Calculated properties

Compound	System	Method	Remark	Result
Ge-terminated Si(001)-(2×1), clean apart from the reaction site, with Ge as the top atomic layer	reaction GaCH3* → Ga* + CH3* (decomposition of an adsorbed fragment; the group's CH3 moves to a surface Ge atom that is two bonds from its site) bridging the two atoms of one dimer (Ge and Ge), A = 2.36 nm² per surface cell	transition-state theory on r2SCAN+rVV10	this method missed its lab check on barriers; the surface rearranged as it relaxed	log10[k(400 °C)/s⁻¹], starting from the first state of the path 5.8; log10[k(600 °C)/s⁻¹], starting from the first state of the path 7.4; log10[k(800 °C)/s⁻¹], starting from the first state of the path 8.4; log10[k(1000 °C)/s⁻¹], starting from the first state of the path 9.1
clean InP(110)	reaction Zn (adatom) + In (top layer) → Zn (top layer) + In (adatom) (an adatom's exchange into the top layer), 1.47 nm² cell	transition-state theory on RPBE//r2SCAN+rVV10	not checked against measurements	common logarithm of the reaction rate constant over the barrier (s⁻¹) at T = 400 °C 4.6; common logarithm of the reaction rate constant over the barrier (s⁻¹) at T = 550 °C 6.1; common logarithm of the reaction rate constant over the barrier (s⁻¹) at T = 700 °C 7.2
hydroxylated monoclinic HfO2(-111), with 2.3 terminal OH and 2.3 bridging OH per nm²	reaction O-H* + RuCp2 → O-Ru(C5H5)* + CpH (first ligand exchange), 1.31 nm² cell	transition-state theory on rev-vdW-DF2//r2SCAN+rVV10	r2SCAN+rVV10 missed its lab check on barriers; the products lie above the transition state; the reference surface relaxed to a lower form	log10 of the rate constant in s⁻¹ from the adsorbed state at 100 °C -11.0; log10 of the rate constant in s⁻¹ from the adsorbed state at 200 °C -6.0; log10 of the rate constant in s⁻¹ from the adsorbed state at 300 °C -2.7; log10 of the rate constant in s⁻¹ from the adsorbed state at 400 °C -0.5
hydroxylated α-Al2O3(0001), with 15.3 bridging OH per nm²	reaction O-H* + O-AlEt2* → (O)2AlEt* + C2H6 (later ligand exchange; following O-H* + AlEt3 → O-AlEt2* + C2H6; the grafted Al is bonded to one O and one OH of the surface), 1.37 nm² cell	transition-state theory on rev-vdW-DF2//r2SCAN+rVV10	r2SCAN+rVV10 missed its lab check on barriers	common logarithm of the reaction rate constant over the barrier (s⁻¹) at T = 100 °C 5.2; common logarithm of the reaction rate constant over the barrier (s⁻¹) at T = 200 °C 6.9; common logarithm of the reaction rate constant over the barrier (s⁻¹) at T = 300 °C 8.0; common logarithm of the reaction rate constant over the barrier (s⁻¹) at T = 400 °C 8.8
F-terminated Si(100)-(2×1), one F per dimer atom	etch step (*Si)SiF3 → *SiF + SiF2(g) (SiF2 leaving; once the site has reacted with 2 F2), surface area of 1.18 nm² per cell	transition-state theory on ωB97M-V//r2SCAN+rVV10 with a CCSD(T) cluster correction	r2SCAN+rVV10 missed its lab check on barriers; the products lie above the transition state	log10(k [s⁻¹]) of the activated step at 25 °C -27.8; log10(k [s⁻¹]) of the activated step at 250 °C -10.2; log10(k [s⁻¹]) of the activated step at 600 °C -0.9
clean Si(001)-(2×1) with a single subsurface Sn dopant atom just under the site	reaction PH3(g) → PH2* + H* (dissociative adsorption) at the two atoms of one dimer (bare Si and bare Si), A = 2.36 nm² per surface cell	transition-state theory on r2SCAN+rVV10	this method missed its lab check on barriers; the adsorbed state is at another site	log10 of the rate constant in s⁻¹ from the adsorbed state at 400 °C 7.4; log10 of the rate constant in s⁻¹ from the adsorbed state at 600 °C 8.5; log10 of the rate constant in s⁻¹ from the adsorbed state at 800 °C 9.3; log10 of the rate constant in s⁻¹ from the adsorbed state at 1000 °C 9.8
α-cristobalite SiO$_{2}$(101) with 4.9 Q3 silanols per nm²	etch step (*O)3Si(OH) + H2O(g) + H2O(g) → (*O)2Si(OH)2 + *OH + H2O(g) (H2O breaking the Si-O back bond, with a second H2O as the proton's relay), surface area of 1.63 nm² per cell	transition-state theory on ωB97M-V//r2SCAN+rVV10 with a CCSD(T) cluster correction	r2SCAN+rVV10 missed its lab check on barriers; a higher saddle may lie on the way; the products lie above the transition state	log10 of the rate constant (s⁻¹) from the adsorbed state at 25 °C -17.7; log10 of the rate constant (s⁻¹) from the adsorbed state at 250 °C -4.9; log10 of the rate constant (s⁻¹) from the adsorbed state at 600 °C 1.9
otherwise clean Ge(001)-2×1	reaction SiCl2* → SiCl* + Cl* (decomposition of an adsorbed fragment; the group's Cl moves to a surface Ge atom that is bonded to its site) bridging neighbouring atoms of two dimers in one row (Ge and Ge), 2.56 nm² cell	transition-state theory on RPBE//r2SCAN+rVV10	r2SCAN+rVV10 missed its lab check on barriers	common logarithm of the reaction rate constant over the barrier (s⁻¹) at T = 300 °C 7.4; common logarithm of the reaction rate constant over the barrier (s⁻¹) at T = 400 °C 8.2; common logarithm of the reaction rate constant over the barrier (s⁻¹) at T = 500 °C 8.8
bare InP (110) surface	reaction PH2C(CH3)3(g) → PHC(CH3)3* + H* (dissociative adsorption; PHC(CH3)3 goes to the In atom and H to the P atom) at two bonded surface atoms (bare In and bare P), in-plane supercell area of 1.47 nm²	transition-state theory on RPBE//r2SCAN+rVV10	r2SCAN+rVV10 missed its lab check on barriers	log10 of the rate constant (s⁻¹) for reaction from the adsorbed state at 400 °C 4.7; log10 of the rate constant (s⁻¹) for reaction from the adsorbed state at 550 °C 6.2
β-Si3N4(0001) with 6.0 NH2 and 6.0 NH per nm²	etch step (*N)2(*NH)Si(OH) + HF(g) + H2O(g) → (*N)2(*NH)SiF + H2O(g) + H2O(g) (HF replacing OH, with H2O as the proton's relay), 1.50 nm² cell	transition-state theory on HSE06-D3(BJ)//r2SCAN+rVV10	r2SCAN+rVV10 missed its lab check on barriers; a higher saddle may lie on the way	log10 of the rate constant in s⁻¹ for reaction from the adsorbed state at 25 °C -18.4; log10 of the rate constant in s⁻¹ for reaction from the adsorbed state at 250 °C -5.7; log10 of the rate constant in s⁻¹ for reaction from the adsorbed state at 600 °C 1.1
bare GaAs(110)	reaction Al(CH3)3(g) → Al(CH3)2* + CH3* (dissociative adsorption; Al(CH3)2 goes to the Ga atom and CH3 to the As atom) at two top atoms that surface each other across a trough (bare Ga and bare As), A = 1.35 nm² per surface cell	transition-state theory on HSE06-D3(BJ)//r2SCAN+rVV10	r2SCAN+rVV10 missed its lab check on barriers	log10 of the rate constant in s⁻¹ from the adsorbed state at 400 °C -4.6; log10 of the rate constant in s⁻¹ from the adsorbed state at 550 °C -1.3; log10 of the rate constant in s⁻¹ from the adsorbed state at 700 °C 1.0
Cl-covered Si(001)-2×1, strained by +1.5% in its plane	reaction C (second layer) + Si (top layer) → C (top layer) + Si (second layer) (direct exchange between the top two layers; the two bonded atoms swap places directly, with no adatom or vacancy to help), 2.44 nm² cell	transition-state theory on HSE06-D3(BJ)//r2SCAN+rVV10	not checked against measurements	common logarithm of the reaction rate constant over the barrier (s⁻¹) at T = 400 °C -7.9; common logarithm of the reaction rate constant over the barrier (s⁻¹) at T = 600 °C -3.1; common logarithm of the reaction rate constant over the barrier (s⁻¹) at T = 800 °C 0.0; common logarithm of the reaction rate constant over the barrier (s⁻¹) at T = 1000 °C 2.1
(010)-oriented YF$_{3}$ surface	ligand transfer F* + Hacac → acac* + HF, which hands acac to a top Y atom (originally bonded to 8 F), surface area of 1.66 nm² per cell	transition-state theory on ωB97M-V//r2SCAN+rVV10	r2SCAN+rVV10 missed its lab check on barriers; the products lie above the transition state	log10 of the rate constant (s⁻¹) from the adsorbed state at 150 °C 5.1; log10 of the rate constant (s⁻¹) from the adsorbed state at 250 °C 6.4; log10 of the rate constant (s⁻¹) from the adsorbed state at 350 °C 7.3
NH$_{2}$/H-terminated AlN(10$\bar{1}$0), with one NH$_{2}$ per surface Al and one H per surface N	reaction N-H* + N-AlMeCl* → (N)2AlCl* + CH4 (later ligand exchange; following N-H* + AlMe2Cl → N-AlMeCl* + CH4; the grafted Al is bonded to one N and one NH2 of the surface), A = 0.93 nm² per surface cell	transition-state theory on r2SCAN+rVV10	this method missed its lab check on barriers; may be largely strain	common logarithm of the reaction rate constant over the barrier (s⁻¹) at T = 100 °C -7.8; common logarithm of the reaction rate constant over the barrier (s⁻¹) at T = 200 °C -3.4; common logarithm of the reaction rate constant over the barrier (s⁻¹) at T = 300 °C -0.6; common logarithm of the reaction rate constant over the barrier (s⁻¹) at T = 400 °C 1.4
otherwise clean Si(001)-2×1, with one P atom just under the site	reaction H* + H* → H2(g) (recombinative desorption) at neighbouring atoms of two dimers in one row (Si-H and Si-H), 2.36 nm² cell	transition-state theory on rev-vdW-DF2//r2SCAN+rVV10	r2SCAN+rVV10 missed its lab check on barriers; a bare dimer is flat rather than buckled in some state; its electronic state is in doubt	common logarithm of the reaction rate constant over the barrier (s⁻¹) at T = 400 °C -3.6; common logarithm of the reaction rate constant over the barrier (s⁻¹) at T = 600 °C 0.3; common logarithm of the reaction rate constant over the barrier (s⁻¹) at T = 800 °C 2.8; common logarithm of the reaction rate constant over the barrier (s⁻¹) at T = 1000 °C 4.5
Mo(110) with 8.0 F per nm² on its terrace	etch step *MoOF + *F → MoOF2(g) (the Mo is an adatom, and takes F from the terrace), 1.12 nm² cell	transition-state theory on r2SCAN+rVV10	not checked against measurements; a lower path may exist; other bonds change too; the products lie above the transition state	log10(k [s⁻¹]) of the activated step at 25 °C -5.1; log10(k [s⁻¹]) of the activated step at 250 °C 2.8; log10(k [s⁻¹]) of the activated step at 600 °C 7.1
clean Si(001)-2×1, strained by −1.5% in its plane	reaction In (adatom) + Si (top layer) → In (top layer) + Si (adatom) (an adatom's exchange into the top layer), 2.29 nm² cell	transition-state theory on rev-vdW-DF2//r2SCAN+rVV10	not checked against measurements	common logarithm of the reaction rate constant over the barrier (s⁻¹) at T = 400 °C -0.1; common logarithm of the reaction rate constant over the barrier (s⁻¹) at T = 600 °C 2.8; common logarithm of the reaction rate constant over the barrier (s⁻¹) at T = 800 °C 4.6; common logarithm of the reaction rate constant over the barrier (s⁻¹) at T = 1000 °C 5.9
OH-covered wurtzite ZnO(0001) with 5.6 bridging OH groups per nm²	reaction O-H* + SnMe(NMe2)3 → O-SnMe(NMe2)2* + HNMe2 (first ligand exchange), A = 1.08 nm² per surface cell	transition-state theory on rev-vdW-DF2//r2SCAN+rVV10	r2SCAN+rVV10 missed its lab check on barriers; the polar slab has an unscreened field	log10 of the rate constant in s⁻¹ from the adsorbed state at 100 °C 10.2; log10 of the rate constant in s⁻¹ from the adsorbed state at 200 °C 10.7; log10 of the rate constant in s⁻¹ from the adsorbed state at 300 °C 11.0; log10 of the rate constant in s⁻¹ from the adsorbed state at 400 °C 11.3
otherwise clean Si(001)-2×1, with one As atom in the nearest like top site that isn't bonded to the site	reaction Cl* + H* → HCl(g) (recombinative desorption) at the two atoms of one dimer (Si-Cl and Si-H), 2.36 nm² cell	transition-state theory on rev-vdW-DF2//r2SCAN+rVV10	r2SCAN+rVV10 missed its lab check on barriers; the products lie above the transition state; the saddle may be that of another motion	common logarithm of the reaction rate constant over the barrier (s⁻¹) at T = 400 °C -4.3; common logarithm of the reaction rate constant over the barrier (s⁻¹) at T = 600 °C 0.1; common logarithm of the reaction rate constant over the barrier (s⁻¹) at T = 800 °C 2.9; common logarithm of the reaction rate constant over the barrier (s⁻¹) at T = 1000 °C 4.8
Ir(111) surface, no adsorbates or surface termination groups	reaction SiMe3* → SiMe2* + Me* (further dissociation; following SiMe3(NMe2) → SiMe3* + NMe2*; the grafted Si is bonded to one Ir of the surface), A = 1.02 nm² per surface cell	transition-state theory on rev-vdW-DF2//r2SCAN+rVV10	not checked against measurements	log10[k(100 °C)/s⁻¹], starting from the first state of the path 6.7; log10[k(200 °C)/s⁻¹], starting from the first state of the path 7.8; log10[k(300 °C)/s⁻¹], starting from the first state of the path 8.6; log10[k(400 °C)/s⁻¹], starting from the first state of the path 9.1